Li8Na4HgPb3 in Pm-3m, no. 221
functional: RPBE
remark: doubtful: it includes the strain energy of another functional's geometry
energy relative to the composition-weighted average of Li2NaPb and Li2NaHg in their Fm-3m forms: 2.255 meV atom⁻¹